Simulation summary

Within r²SCAN, trigonal Ga2TeSe [P3m1] (remark: doubtful: it includes the strain energy of another functional's geometry) is found to have a ΔH_f of -0.54 eV/atom.